DFT results

With rev-vdW-DF2, we obtain for the reaction Ir(acac)(CO)* → Ir(acac)* + CO* on Ir(100) (acac: acetylacetonate) (remark: this method puts whole depositions too far uphill) a reaction energy at infinite separation of the adsorbed species of -0.19 eV.
Calculations on Al(CH3CH(CH2)CH3)3(ads) → Al(CH3CH(CH2)CH3)2(ads) + CH3CH(CH2)CH3(ads) on RuAl(100), Al termination with r2SCAN+rVV10//rev-vdW-DF2 (remark: this method puts whole depositions too far uphill) yield a reaction energy at infinite separation of the adsorbed species of 0.26 eV.
Calculations on the reaction MoO2I* → MoO2* + I* on Mo/Si-terminated tetragonal MoSi2(110) with rev-vdW-DF2 (remark: this method puts whole depositions too far uphill) yield a reaction energy at infinite separation of the adsorbed species of 0.19 eV.
Calculations on the etch step (*N)(*O)2Si(NH2) + HF(g) + NH3(g) → (*O)2SiF(NH2) + *NH + NH3(g) (HF breaking the Si-N back bond, with NH3 as the proton's relay) on amorphous Si2N2O with 1.7 NH2, 3.4 OH and 3.4 NH per nm² (at the Si that starts bonded to O at 1.63, O at 1.64, N at 1.71 and N at 1.72 Å, whose 1.72 Å bond breaks, 1.18 nm² cell) with HSE06-D3(BJ)//r2SCAN+rVV10 (remark: not checked against measurements; one patch of a glass that a learned potential made; one site of one small amorphous model; the surface is metastable, as it has a lower form) yield an energy of the separated products relative to the separated reactants for the best site found of -0.52 eV.
Calculations on the reaction SiH3Cl* → SiH2Cl* + H* on Ni-terminated δ-Ni2Si(100) (axes b < a < c) precovered with 5.7 CO per nm² (1.05 nm² cell) with r2SCAN+rVV10//rev-vdW-DF2 (remark: not checked against measurements; the layer rearranges into a higher form than its reference, and a lower one may exist; it may split as it lands) yield a reaction energy at infinite separation of the adsorbed species of -0.07 eV.
With rev-vdW-DF2//r2SCAN+rVV10, we obtain for the reaction Si-H* + SiH2(NEt2)2 → Si-SiH2(NEt2)* + HNEt2 (ligand exchange on a hydrogen-ended surface) on H/Si0.5Ge0.5(100)-(2×1) with 1 H on every dimer atom (1.22 nm² simulation cell) (remark: not checked against measurements; one random arrangement of the alloy; the by-product is still bonded) an energy of reaction from isolated reactants to adsorbed products, before any product desorbs of -0.04 eV and a product desorption energy of 0.05 eV.
Calculations on the reaction O2* → 2 O* on Ru(10-15) precovered with 2.4 Me-amd per nm² (1.69 nm² cell, Me-amd: N,N'-dimethylacetamidinate) with r2SCAN+rVV10//rev-vdW-DF2 (remark: not checked against measurements; an adsorbed state may be short-lived; it may split as it lands) yield a reaction energy at infinite separation of the adsorbed species of -3.79 eV.
With rev-vdW-DF2//r2SCAN+rVV10, we obtain for the reaction O-H* + ZnEt2 → O-ZnEt* + C2H6 (first ligand exchange) on hydroxylated monoclinic ZrO2(-111), with 2.3 terminal OH, 2.3 bridging OH and 2.3 H2O per nm² (1.33 nm² cell) (remark: not checked against measurements; other bonds change too) a ΔE_rxn from the separated reactants to the separated products of -1.05 eV, an energy of reaction from isolated reactants to adsorbed products, before any product desorbs of -1.28 eV and a product desorption energy of 0.22 eV.
With r2SCAN+rVV10//rev-vdW-DF2, we obtain for splitting of molecularly adsorbed N2 into 2 N adatoms on Si/Ti-terminated Ti5Si3(0001) (remark: not checked against measurements; run without spin, with rev-vdW-DF2's change with spin added; the program warned about an electronic state; an adsorbed atom has sunk below the surface) a reaction energy at infinite separation of the adsorbed species of -6.39 eV.
With RPBE//rev-vdW-DF2, we obtain for CH3C(C)CH2(a) → CH3C(C)CH(a) + H(a) on the Si-terminated (110) face of Mo5Si3 (remark: not checked against measurements) a reaction energy at infinite separation of the adsorbed species of 0.17 eV.
Calculations on the reaction Hf(N(CH3)2)3(NH3)(Cp)* → Hf(N(CH3)2)2(NH3)(Cp)* + N(CH3)2* on Hf/N-terminated HfN(100) with rev-vdW-DF2 (remark: this method puts whole depositions too far uphill) yield a reaction energy at infinite separation of the adsorbed species of -0.61 eV.
With RPBE//r2SCAN+rVV10, we obtain for the reaction O-H* + O-Sn(iPr)(NMe2)2* → (O)2Sn(iPr)(NMe2)* + HNMe2 (later ligand exchange; following O-H* + Sn(iPr)(NMe2)3 → O-Sn(iPr)(NMe2)2* + HNMe2; the grafted Sn is bonded to one O of the surface) on non-crystalline SiO2 bearing 4.1 surface OH groups per nm² (computational cell spanning 1.45 nm^2) (remark: not checked against measurements; may be largely strain; one patch of a glass that a learned potential made) a reaction energy to the separated products of -0.08 eV, a reaction energy with the products still adsorbed of 0.23 eV and a gaseous product desorption energy of -0.31 eV.
With RPBE//r2SCAN+rVV10, we obtain for the reaction O-H* + WF6 → O-WF5* + HF (first ligand exchange) on hydroxylated bixbyite In2O3(111) (3.4 bridging OH nm⁻²) (1.78 nm² simulation cell) (remark: not checked against measurements) an overall reaction energy at the best site found, separated reactants to separated products of -0.53 eV.
Calculations on the reaction Ta-O + HBr → Ta-Br + H-O of one molecule with one Ta-O bond in non-crystalline Ta2O5 (one scissile bond of 2.01 Å selected for a low-lying transition state, with 5 O around the target Ta and 3 Ta around the leaving O, whose other bonds are at 100° and 141° to it) with PBE0-D3(BJ) on r2SCAN+rVV10 geometries (remark: the same calculation in r2SCAN+rVV10 missed its lab check on reaction energies; a learned potential made the glass; the search is unsure in glasses with a metal; the attacked bond doesn't fully break) yield an overall reaction energy from the free gas molecule and guest-free glass to the product (negative if downhill) of 0.37 eV.
Calculations on SiHCl3* dissociating into SiHCl2* and Cl* on Ru/Si-terminated RuSi (CsCl type) (110) precovered with 16.5 Ru per square nanometre (periodic surface cell of 0.97 square nanometres) with optB88-vdW//rev-vdW-DF2 (remark: not checked against measurements; the program warned about an electronic state; an adsorbed state may be short-lived; it may split as it lands; the surface itself rearranges) yield a reaction energy at infinite separation of the adsorbed species of -2.45 eV.
With r2SCAN+rVV10, we obtain for the reaction Y-O + HCl → Y-Cl + H-O of one molecule with one Y-O bond in non-crystalline Y2O3 (one typical site: 2.23 Å bond, attacked Y with 6 O neighbors, leaving O with 4 Y neighbors, angles to the bond 104°, 110° and 115°) (remark: this method missed its lab check on reaction energies; a learned potential made the glass; other bonds change too; the search is unsure in glasses with a metal; the molecule falls apart with no barrier; the attacked bond doesn't fully break; counted from a lower form of the glass) an overall reaction energy from the free gas molecule and guest-free glass to the product (negative if downhill) of -0.61 eV.
Calculations on the reaction HCl* + O* → OH* + Cl* on Al/Cu-terminated η2-CuAl(001) (axes b < c < a) with r2SCAN+rVV10//rev-vdW-DF2 (remark: not checked against measurements) yield a reaction energy at infinite separation of the adsorbed species of -1.77 eV.
Calculations on CH3N(CH3)CH2CH2NCH2(a) → CH3N(CH3)CH2CH2NCH(a) + H(a) on the Al-terminated (10-11) face of Ni2Al3 with RPBE//rev-vdW-DF2 (remark: not checked against measurements) yield a reaction energy at infinite separation of the adsorbed species of -0.04 eV.
With rev-vdW-DF2, we obtain for the reaction Sc(N(CH3)2)* → Sc(CH3NCH2)* + H* on Sc/Si-terminated ScSi(010) (axes c < a < b) (remark: this method puts whole depositions too far uphill) a reaction energy at infinite separation of the adsorbed species of -0.46 eV.
Calculations on the surface reaction CH(ad) → C(ad) + H(ad) on Rh(211) with coadsorbed carbon at 5.6 atoms/nm² (periodic surface cell of 1.07 square nanometres) with RPBE//rev-vdW-DF2 (remark: not checked against measurements; the layer rearranges into a lower form than its reference; the layer has a lower arrangement that the search missed) yield a reaction energy at infinite separation of the adsorbed species of 0.54 eV.
Calculations on the reaction OH* → H* + O* on Al/Cu-terminated θ-CuAl2(101) with optB88-vdW//rev-vdW-DF2 (remark: not checked against measurements) yield a reaction energy at infinite separation of the adsorbed species of -0.84 eV.
Calculations on the reaction Si-O + NH3 → Si-NH2 + H-O of one molecule with one Si-O bond in non-crystalline HfSiO4 (one site selected for a low-lying product, d(Si–O) = 1.59 Å, ∠Si–O–Hf = 103°, attacked Si with 4 O neighbors, leaving O with 1 Si and 1 Hf) with PBE0-D3(BJ) on r2SCAN+rVV10 geometries (remark: the same calculation in r2SCAN+rVV10 missed its lab check on reaction energies; a learned potential made the glass; other bonds change too; the search is unsure in glasses with a metal) yield an overall reaction energy from the free gas molecule and guest-free glass to the product (negative if downhill) of -0.59 eV.
With HSE06-D3(BJ)//r2SCAN+rVV10, we obtain for the etch step (*Si)3SiBr + Br(g) → (*Si)2SiBr2 + *Si• (Br• breaking the Si-Si back bond) on Si(111), with one Br on each top Si atom (1.15 nm² cell) (remark: not checked against measurements; the product isn't quite the equation's; without the halogen atom's spin-orbit coupling) a product energy relative to the isolated reactants, at the most favourable site found of 1.34 eV.
With HSE06-D3(BJ)//r2SCAN+rVV10, we obtain for the etch step *TiF2 + HF(g) → *TiF2-F + H (on 1 F) (HF splitting its H-F bond; once the site has reacted with 2 HF) on bare anatase TiO2(001) (1.28 nm² cell) (remark: not checked against measurements; other bonds change too; the product isn't quite the equation's; the surface is metastable, as it has a lower form) a reaction energy ΔEr from the isolated reactants to the product of -0.72 eV.
Calculations on dissociation of adsorbed SiH3CH3 into SiH2CH3* and H* on Si-terminated CoSi2(111) bearing 5.4 CH3 per nm² (periodic surface cell of 1.12 square nanometres) with r2SCAN+rVV10//rev-vdW-DF2 (remark: not checked against measurements; the surface itself rearranges) yield a reaction energy at infinite separation of the adsorbed species of -1.03 eV.
With r2SCAN+rVV10, we obtain for the reaction Si-N + HBr → Si-Br + H-N of one molecule with one Si-N bond in non-crystalline Si4O5N2 (one representative 1.73 Å bond, attacked Si coordinated by 2 O and 2 N, leaving N by 3 Si at 123° and 125° to that bond) (remark: this method missed its lab check on reaction energies; a learned potential made the glass; the attacked bond doesn't fully break) an overall reaction energy from the free gas molecule and guest-free glass to the product (negative if downhill) of 0.55 eV.
With optB88-vdW//rev-vdW-DF2, we obtain for the bond scission of adsorbed CH2CHCH2O that gives CH2CHCH2* and O* on nickel (111) (remark: not checked against measurements) a reaction energy at infinite separation of the adsorbed species of -0.60 eV.
Calculations on the reaction Si2H5* + H* → SiH2* + SiH4(g) (elimination from an adsorbed fragment; the group's SiH3 leaves with the other site's H, and its Si atom bonds to that site) at the two atoms of one dimer (Ge-Si2H5 and Ge-H) on hydrogen-passivated (2×1) reconstruction of the germanium (001) surface, outside the reaction site (2.56 nm² simulation cell) with HSE06-D3(BJ)//r2SCAN+rVV10 with a ωB97M-V cluster correction (remark: not checked against measurements) yield a reaction energy to the separated products of 1.29 eV, a ΔE_rxn (adsorbed products, before desorption) of 0.96 eV and a product desorption energy of 0.33 eV.
Calculations on the dissociation step *CH2N(CH)CH2 → *CH2NCH2 + *CH on the (111) facet of Pt with r2SCAN+rVV10//rev-vdW-DF2 (remark: not checked against measurements) yield a reaction energy at infinite separation of the adsorbed species of -0.89 eV.
Calculations on the reaction O-H* + O-Si(OH)3* → (O)2Si(OH)2* + H2O (condensation; following O-H* + SiCl4 → O-SiCl3* + HCl and then O-SiCl3* + H2O → O-SiCl2(OH)* + HCl and then O-SiCl2(OH)* + H2O → O-SiCl(OH)2* + HCl and then O-SiCl(OH)2* + H2O → O-Si(OH)3* + HCl; the grafted Si is bonded to one O of the surface) on hydroxylated α-Al2O3(0001) with 15.3 bridging OH per nm² (computational cell spanning 1.37 nm^2) with RPBE//r2SCAN+rVV10 (remark: not checked against measurements) yield a reaction energy to the separated products of 0.66 eV, a ΔEr (to separated products, best site found) of 0.42 eV, a reaction energy with the products still adsorbed of 0.41 eV and a gaseous product desorption energy of 0.25 eV.
Calculations on the dissociation of SiI2CH3* into SiICH3* and I* on the Si-terminated HfSi(210) surface (lattice parameters b < c < a) with r2SCAN+rVV10//rev-vdW-DF2 (remark: not checked against measurements) yield a reaction energy at infinite separation of the adsorbed species of -0.18 eV.
Calculations on dissociation of adsorbed Al(CH3CH(CH2)CH3)(CH3O) into adsorbed Al(CH3O) and adsorbed CH3CH(CH2)CH3 on Al-terminated D023-ZrAl3(110) with RPBE//rev-vdW-DF2 (remark: this method puts whole depositions too far uphill) yield a reaction energy at infinite separation of the adsorbed species of 0.72 eV.